formula	symmetry	system	functional	remark	formation energy [eV/atom]	measured
Ga₃B₂NP₄	R3m	-	r2SCAN meta-GGA	-	-0.25	-
BaPdIn	P213	-	r2SCAN+SOC	-	-0.67	-
TaMo₄S₁₀	Cm	atomically thin sheet, layer count 1	rVV10	-	-0.91	-
Y₃Ru₂Ge₄	C2/m	-	PET-MAD-S 1.6 (machine-learned potential)	-	-0.84	-
alpha-titanium trichloride	-	atomically thin sheet, layer count 1	DFT-LDA	doubtful: it includes the strain energy of another functional's geometry	-1.88	-
GaB₃N₃P	P3m1	-	r2SCAN meta-GGA	-	-0.41	-
ScRuSi	P-62m	-	DFT-LDA	-	-0.96	-
LaI3	Cmcm	-	MACE-MPA-0+D3(BJ) (machine-learned potential)	-	-1.94	formation enthalpy -668.9 kJ/mol, or -1.733 eV/atom (298 K)